[HSE06 hybrid DFT] c-boron nitride, pair made of an O-on-N substitution and a vacancy on the B sublattice, charge 0, spin 1, about C3v symmetry, nucleus: B with 4 N at 1.56 Å, 2.89 Å from the atom with the most spin, mean of 3 alike: ¹¹B quadrupolar coupling constant CQ = -0.04 MHz, Voronoi atomic spin population ρ = -0.002 electrons, Np↑ − Np↓ in the atom's PAW sphere = -0.001 electrons